monoclinic hafnium tin oxide HfSnO$_4$(010) surface (P2$_1$/c, monoclinic), slab thickness = 4.8 Å / SevenNet-l3i5 (machine-learned potential) / surface energy γ: 1.20 J/m²